Calculated properties

Within r2SCAN+rVV10, InSeF (space group R3m) is found to have a total magnetic moment per atom of 0.0 μB per atom.

Co4MgY (space group F-43m) was studied in r2SCAN, where its total magnetic moment per atom equals 0.9 μB per atom.